According to DFT (r2SCAN), Al3Ni2Er (#191) has a ρλ along the worst axis of 19.8 ×10⁻¹⁶ Ω m².
According to DFT (r2SCAN), Y4AuC2Sb (P-6m2) has a ρλ along the worst axis of 118 ×10⁻¹⁶ Ω m².
According to DFT (r2SCAN), Al6Ag (#2) has a ρλ along the worst axis of 8.04 ×10⁻¹⁶ Ω m².
According to DFT (r2SCAN), Ru4TaHf5 (#123) has a ρλ along the worst axis of 40.9 ×10⁻¹⁶ Ω m².
According to DFT (r2SCAN), AlCa3 (#63) has a ρλ along the worst axis of 63.3 ×10⁻¹⁶ Ω m² and a current spin polarisation P of -32 %.
At the DFT (r2SCAN) level, Y2Ti4Ga3C3 (C2/c) shows a ρλ along the worst axis of 74.3 ×10⁻¹⁶ Ω m².
At the DFT (r2SCAN) level, CuNiCaGe2 (#119) shows a ρλ along the worst axis of 10.7 ×10⁻¹⁶ Ω m².
According to DFT (r2SCAN), ZrAsP (#129) has a ρλ along the worst axis of 67.7 ×10⁻¹⁶ Ω m².
At the DFT (r2SCAN) level, MoZrN2 (#62) shows a ρλ along the worst axis of 26.5 ×10⁻¹⁶ Ω m².
According to DFT (r2SCAN), LaYMn2Si2 (P4mm) has a ρλ along the worst axis of 69.4 ×10⁻¹⁶ Ω m².
According to DFT (r2SCAN), ZnNi6La2Ge (#12) has a ρλ along the worst axis of 29.6 ×10⁻¹⁶ Ω m².
At the r²SCAN+rVV10 level, PdSrBa (#12) shows a ρλ along the worst axis of 57.0 ×10⁻¹⁶ Ω m².